Calculated properties

Formula & Space group & Functional & Remark & Formation energy [eV per atom] \\
\hline
Cd3Ag3Al2 & P-62m, hexagonal & LAK & doubtful: it includes the strain energy of another functional's geometry & 0.17 \\
InAl5As4Bi2 & P3m1, trigonal & LAK & doubtful: it includes the strain energy of another functional's geometry & -0.25 \\
CoSbS & Pca21 & r2SCAN & - & -0.36 \\
LuZnNO & P4/mmm, tetragonal & r2SCAN & - & -1.81 \\
LaAuGa2 & R-3m, rhombohedral & r2SCAN & - & -0.72 \\
KLiS & P4/nmm, tetragonal & PET-OMAD-S (machine-learned potential) & - & -1.26 \\
BaLa2YRu & P4/mmm, tetragonal & r2SCAN & - & -0.14 \\
BaSe2Te & Cc, monoclinic & RPA@r2SCAN & doubtful: it includes the strain energy of another functional's geometry & -1.09 \\
HfAu2Cu & P4/mmm, tetragonal & mBEEF & - & -0.40 \\
Co2AgAl & P3m1 & r2SCAN+rVV10 & doubtful: it includes the strain energy of another functional's geometry & 0.11 \\
Zr3V3N4 & R32 & PET-OMAD-S (machine-learned potential) & - & -1.33 \\
RbTlS2 & P-6m2, hexagonal & r2SCAN & - & -0.73 \\